Simulation summary

With r²SCAN+rVV10, we obtain for an F atom (in C5HF6O2; bonded to C; F-C 1.32 Å; one of 2 alike) of reacted hexafluoroacetylacetone (enol) (split into C5HF6O2 (on Hf and O) and H (on O)) on bare monoclinic HfO2(001) (coverage 0.95 per nm²) (remark: the surface is metastable, as it has a lower form; other products may be lower) a vertical distance above the highest heavy atom of the adsorbate-free surface of 2.3 Å.